We ran hybrid DFT (HSE06) on Na12Nb4O15(O2) (P1) and found that its calculated band gap in the presence of spin-orbit coupling is 4.90 eV and its energy relative to competing phases is 37 meV per atom.